First-principles data

Task: estimate the r²SCAN result for an In atom (bonded to 6 O; 3.69 Å from the defect) at an O vacancy (charge 0; the missing O was bonded to 2 In, 1 Ga and 1 Zn; nearest metals In at 1.7 Å, Ga at 1.8 Å, Zn at 2.2 Å, In at 2.4 Å and In at 3.4 Å) in amorphous In-Ga-Zn oxide (In:Ga:Zn = 3:2:1) (remark: not checked against measurements; a learned potential made the glass; with the core hole its sign may differ).
Answer: initial-state In 1s binding-energy shift (relative to its element's mean in the defect-free film) -0.39 eV and initial-state In 1s binding-energy shift (relative to the same atom without the defect) -0.07 eV

Task: estimate the r²SCAN result for an In atom (neighbours O at 2.06, 2.17, 2.17, 2.22 and 2.23 Å; H at 1.92 Å; nearest metal In at 2.97 Å; 1.92 Å from the defect) at interstitial H (charge -1; as H on metal; nearest metals In at 1.9 Å, In at 2.0 Å, In at 2.2 Å, In at 3.0 Å and Zn at 3.3 Å) in amorphous In-Zn-O with In:Zn = 2:1 (remark: not checked against measurements; a learned potential made the glass; usually not the lowest form at this charge; includes a lasting rearrangement of the glass; without the cell's charged background, about 0.2 eV higher per unit of positive charge; with the core hole its sign may differ).
Answer: initial-state In 1s binding-energy shift (relative to its element's mean in the defect-free film) 0.01 eV and initial-state In 1s binding-energy shift (relative to the same atom without the defect) 0.31 eV